crystal  space group  system  functional  remark  result
non-crystalline In–Ga–Zn oxide with [In]:[Ga]:[Zn] = 1:2:1  -  Ga atom (bonded to 4 O at 1.81 to 1.88 Å) (the 2nd highest in coupling of 3 such), undefected host, quenched structure no. 6  r²SCAN with semicore states  such values missed their lab check; a learned potential made the glass  ⁷¹Ga quadrupole coupling constant (C_Q) 13.3 MHz
In-Ga-O in the amorphous phase (In:Ga at. ratio 1:1)  -  nearest metal to an H on metal at interstitial H (charge -1)  r²SCAN ΔSCF  not checked against measurements; a learned potential made the glass; without the cell's charged background, about 0.2 eV higher per unit of positive charge; some sites include a lasting rearrangement of the glass; most sites probably have a lower form  In 3d BE shift vs. the defect-free film's In mean (lowest of 12 In sites) -0.77 eV; shift in In 3d core-electron binding energy (ΔCEBE) from the In average of the film without defects, maximum of 12 indium sites 0.34 eV; ΔEB(In 3d) averaged over the 4 sites with a first coordination shell of 4 O and 1 H, measured from the mean In value in the film without defects -0.12 eV; ΔEB(In 3d) averaged over the 6 sites with a first coordination shell of 5 O and 1 H, measured from the mean In value in the film without defects -0.46 eV
Se-site-doped 2H-WSe2 (P63/mmc) with an atomic ratio Cl/(Se + Cl) of 2.08% (6.7×10²⁰ cm⁻³)  -  bulk layered material, ordered neutral dopants, lattice constants fixed at pristine r2SCAN+rVV10 values, SOC neglected  HSE06 on r²SCAN+rVV10 geometries  this method missed its lab check  c-axis electron conductivity mass of the pristine host under equivalent rigid-band n-type doping 0.495 m₀; optical effective mass perpendicular to the c axis (undoped host, rigid bands, same electron concentration) 0.557 m₀
bixbyite In2O3  Ia-3  Hf–vacancy defect pair (Hf_In–V_In), charge -1, spin 1/2, on the In site with 6 O at a mean 2.18 Å and the In site with 6 O at a mean 2.19 Å, about C1 symmetry, nucleus: In with 6 O at 2.06 to 2.30 Å, 2.3 Å from the atom with the most spin  r²SCAN on HSE06 geometries  this charge is never the stable one  indium-115 quadrupole coupling constant eQV_zz/h 109 MHz; net unpaired spin inside the atomic Voronoi polyhedron -0.006 electrons